First-principles data

formula  space group  method  result
ferroelectric lithium niobate  R3c  r2SCAN  electron DOS mass 7.94 m_e; lightest principal electron mass 1.23 m_e; electron effective mass in the heaviest direction 1.90 m_e; vertical energy gap from the conduction band edge to the next band up 0.52 eV; m*_DOS,h 8.77 m_e; minimum eigenvalue of the hole effective-mass tensor 3.24 m_e
LiBiO2  Ibam  r2SCAN  electron DOS mass 1.72 m_e; lightest principal electron mass 0.19 m_e; vertical energy gap from the conduction band edge to the next band up 0.14 eV; m*_DOS,h 3.47 m_e; minimum eigenvalue of the hole effective-mass tensor 0.50 m_e; energy separation to the next band at the valence band maximum 0.34 eV
YNiSb  F-43m  r2SCAN+rVV10  electron DOS mass 2.75 m_e; lightest principal electron mass 0.68 m_e; electron effective mass in the heaviest direction 0.68 m_e; vertical energy gap from the conduction band edge to the next band up 2.41 eV; m*_DOS,h 1.01 m_e; minimum eigenvalue of the hole effective-mass tensor 0.32 m_e
thorium nitride bromide  P4/nmm  r2SCAN+rVV10  electron DOS mass 0.72 m_e; lightest principal electron mass 0.57 m_e; electron effective mass in the heaviest direction 1.21 m_e; vertical energy gap from the conduction band edge to the next band up 1.04 eV; m*_DOS,h 6.03 m_e; minimum eigenvalue of the hole effective-mass tensor 0.78 m_e
chromium sesquisulfide  R-3c  r2SCAN+rVV10  electron DOS mass 4.59 m_e; lightest principal electron mass 1.04 m_e; electron effective mass in the heaviest direction 2.88 m_e; vertical energy gap from the conduction band edge to the next band up 0.27 eV; m*_DOS,h 0.52 m_e; minimum eigenvalue of the hole effective-mass tensor 0.67 m_e
RbMg4Sb3  P4/mmm  r2SCAN+rVV10  electron DOS mass 0.39 m_e; lightest principal electron mass 0.33 m_e; electron effective mass in the heaviest direction 0.59 m_e; vertical energy gap from the conduction band edge to the next band up 0.93 eV; m*_DOS,h 1.60 m_e; minimum eigenvalue of the hole effective-mass tensor 0.37 m_e
strontium orthoborate  R-3c  r2SCAN  electron DOS mass 0.49 m_e; lightest principal electron mass 0.36 m_e; electron effective mass in the heaviest direction 0.58 m_e; vertical energy gap from the conduction band edge to the next band up 1.20 eV; m*_DOS,h 5.74 m_e; minimum eigenvalue of the hole effective-mass tensor 1.96 m_e
YGaS2  R-3m  r2SCAN+rVV10  electron DOS mass 1.87 m_e; lightest principal electron mass 0.51 m_e; electron effective mass in the heaviest direction 1.66 m_e; vertical energy gap from the conduction band edge to the next band up 0.75 eV; m*_DOS,h 0.28 m_e; minimum eigenvalue of the hole effective-mass tensor 0.21 m_e
Tl2CdGeTe4  I-42m  r2SCAN+rVV10  electron DOS mass 0.61 m_e; lightest principal electron mass 0.23 m_e; electron effective mass in the heaviest direction 0.24 m_e; vertical energy gap from the conduction band edge to the next band up 1.86 eV; m*_DOS,h 0.58 m_e; minimum eigenvalue of the hole effective-mass tensor 0.33 m_e
Ba2InSbO6  Fm-3m  r2SCAN  electron DOS mass 0.21 m_e; lightest principal electron mass 0.22 m_e; electron effective mass in the heaviest direction 0.22 m_e; vertical energy gap from the conduction band edge to the next band up 3.86 eV; m*_DOS,h 6.74 m_e; minimum eigenvalue of the hole effective-mass tensor 2.07 m_e
LaHI2  R3m  r2SCAN+rVV10  electron DOS mass 2.44 m_e; lightest principal electron mass 1.81 m_e; electron effective mass in the heaviest direction 2.48 m_e; vertical energy gap from the conduction band edge to the next band up 0.50 eV; m*_DOS,h 3.29 m_e; minimum eigenvalue of the hole effective-mass tensor 1.45 m_e
antimony tribromide  P63/mmc  r2SCAN+D4  electron DOS mass 5.10 m_e; minimum CB to CB+1 separation ΔE_min around the CBM 0.00 eV; lightest principal electron mass 0.36 m_e; electron effective mass in the heaviest direction 26.89 m_e; vertical energy gap from the conduction band edge to the next band up 0.27 eV; m*_DOS,h 3.13 m_e
indium(III) sulfide  P-3m1  r2SCAN  electron DOS mass 0.20 m_e; lightest principal electron mass 0.21 m_e; electron effective mass in the heaviest direction 0.21 m_e; vertical energy gap from the conduction band edge to the next band up 0.87 eV; r²SCAN hole DOS mass mdh 7.28 m_e; minimum eigenvalue of the hole effective-mass tensor 1.73 m_e
GePSe  C2  r2SCAN+rVV10  electron DOS mass 1.48 m_e; lightest principal electron mass 0.70 m_e; electron effective mass in the heaviest direction 1.36 m_e; vertical energy gap from the conduction band edge to the next band up 0.92 eV; m*_DOS,h 1.59 m_e; minimum eigenvalue of the hole effective-mass tensor 0.85 m_e
KCuAl2SeS3  Ama2  r2SCAN+rVV10  electron DOS mass 0.31 m_e; lightest principal electron mass 0.28 m_e; electron effective mass in the heaviest direction 0.36 m_e; vertical energy gap from the conduction band edge to the next band up 0.40 eV; m*_DOS,h 2.50 m_e; minimum eigenvalue of the hole effective-mass tensor 0.32 m_e
FeMo2S4  C2/c  r2SCAN  electron DOS mass 3.96 m_e; lightest principal electron mass 2.34 m_e; electron effective mass in the heaviest direction 4.85 m_e; vertical energy gap from the conduction band edge to the next band up 0.40 eV; m*_DOS,h 1.61 m_e; minimum eigenvalue of the hole effective-mass tensor 0.85 m_e
MgS2  Pnnm  r2SCAN+rVV10  electron DOS mass 3.00 m_e; lightest principal electron mass 0.56 m_e; electron effective mass in the heaviest direction 0.99 m_e; vertical energy gap from the conduction band edge to the next band up 0.23 eV; m*_DOS,h 2.52 m_e; minimum eigenvalue of the hole effective-mass tensor 0.47 m_e
Cd3(BO3)2  Pnnm  r2SCAN  electron DOS mass 0.38 m_e; lightest principal electron mass 0.37 m_e; electron effective mass in the heaviest direction 0.40 m_e; vertical energy gap from the conduction band edge to the next band up 2.14 eV; m*_DOS,h 1.77 m_e; minimum eigenvalue of the hole effective-mass tensor 0.81 m_e
CaGa2Ge2O8  P21/c  r2SCAN  electron DOS mass 0.41 m_e; lightest principal electron mass 0.41 m_e; electron effective mass in the heaviest direction 0.42 m_e; vertical energy gap from the conduction band edge to the next band up 2.12 eV; m*_DOS,h 5.66 m_e; minimum eigenvalue of the hole effective-mass tensor 3.49 m_e
Li2MnBr4  I-4  r2SCAN+U  electron DOS mass 0.25 m_e; minimum CB to CB+1 separation ΔE_min around the CBM 1.38 eV; lightest principal electron mass 0.40 m_e; electron effective mass in the heaviest direction 0.42 m_e; vertical energy gap from the conduction band edge to the next band up 1.44 eV; m*_DOS,h 3.68 m_e
NaCaSb  Pnma  r2SCAN+rVV10  electron DOS mass 1.69 m_e; lightest principal electron mass 0.41 m_e; electron effective mass in the heaviest direction 2.56 m_e; vertical energy gap from the conduction band edge to the next band up 0.00 eV; m*_DOS,h 0.88 m_e; minimum eigenvalue of the hole effective-mass tensor 0.37 m_e
GaPSeS3  P21/c  r2SCAN+rVV10  electron DOS mass 2.25 m_e; lightest principal electron mass 0.91 m_e; electron effective mass in the heaviest direction 3.08 m_e; vertical energy gap from the conduction band edge to the next band up 0.22 eV; m*_DOS,h 3.50 m_e; minimum eigenvalue of the hole effective-mass tensor 0.65 m_e
CrRuP4  P2/m  r2SCAN  electron DOS mass 2.97 m_e; lightest principal electron mass 0.67 m_e; electron effective mass in the heaviest direction 3.56 m_e; vertical energy gap from the conduction band edge to the next band up 0.62 eV; m*_DOS,h 3.10 m_e; minimum eigenvalue of the hole effective-mass tensor 1.06 m_e
AgFeSe2  Pna21  r2SCAN+rVV10  electron DOS mass 6.58 m_e; lightest principal electron mass 2.49 m_e; electron effective mass in the heaviest direction 7.37 m_e; vertical energy gap from the conduction band edge to the next band up 0.02 eV; m*_DOS,h 0.61 m_e; minimum eigenvalue of the hole effective-mass tensor 0.41 m_e
rhombohedral perovskite cesium germanium triiodide  -  r2SCAN+rVV10  electron DOS mass 0.35 m_e; lightest principal electron mass 0.15 m_e; electron effective mass in the heaviest direction 0.39 m_e; vertical energy gap from the conduction band edge to the next band up 0.29 eV; m*_DOS,h 0.12 m_e; minimum eigenvalue of the hole effective-mass tensor 0.10 m_e
SrMg2Bi2  P-3m1  r2SCAN+rVV10  electron DOS mass 0.28 m_e; lightest principal electron mass 0.18 m_e; electron effective mass in the heaviest direction 0.41 m_e; vertical energy gap from the conduction band edge to the next band up 0.37 eV; m*_DOS,h 0.96 m_e; minimum eigenvalue of the hole effective-mass tensor 0.42 m_e
Bi5O4S2Cl3  I4mm  r2SCAN+rVV10  electron DOS mass 0.93 m_e; lightest principal electron mass 0.18 m_e; vertical energy gap from the conduction band edge to the next band up 0.38 eV; m*_DOS,h 0.66 m_e; minimum eigenvalue of the hole effective-mass tensor 0.11 m_e; energy separation to the next band at the valence band maximum 0.73 eV
Al2SiO5  Pnnm  r2SCAN  electron DOS mass 0.47 m_e; lightest principal electron mass 0.46 m_e; electron effective mass in the heaviest direction 0.49 m_e; vertical energy gap from the conduction band edge to the next band up 2.11 eV; m*_DOS,h 4.32 m_e; minimum eigenvalue of the hole effective-mass tensor 2.43 m_e
In3AsSe3  P63mc  r2SCAN+rVV10  electron DOS mass 0.15 m_e; lightest principal electron mass 0.12 m_e; electron effective mass in the heaviest direction 0.19 m_e; vertical energy gap from the conduction band edge to the next band up 0.65 eV; m*_DOS,h 2.56 m_e; minimum eigenvalue of the hole effective-mass tensor 0.30 m_e
ScSbO4  P2/c  r2SCAN  electron DOS mass 0.60 m_e; lightest principal electron mass 0.46 m_e; electron effective mass in the heaviest direction 1.09 m_e; vertical energy gap from the conduction band edge to the next band up 1.27 eV; m*_DOS,h 6.55 m_e; minimum eigenvalue of the hole effective-mass tensor 1.94 m_e
barium zincate  P3121  r2SCAN  electron DOS mass 0.40 m_e; lightest principal electron mass 0.38 m_e; electron effective mass in the heaviest direction 0.42 m_e; vertical energy gap from the conduction band edge to the next band up 1.59 eV; m*_DOS,h 4.77 m_e; minimum eigenvalue of the hole effective-mass tensor 3.85 m_e
AgZn2GaTe4  Pmn21  r2SCAN+rVV10  electron DOS mass 0.11 m_e; lightest principal electron mass 0.10 m_e; electron effective mass in the heaviest direction 0.13 m_e; vertical energy gap from the conduction band edge to the next band up 0.36 eV; m*_DOS,h 0.83 m_e; minimum eigenvalue of the hole effective-mass tensor 0.45 m_e